Simulation summary

crystal  symmetry  theory  remark  ΔHf [eV/atom]
CrRbSe₂  C2/c  hybrid DFT (HSE06)  doubtful: it relaxed to a cell whose proportions differ from the given one's by over 8%  -0.9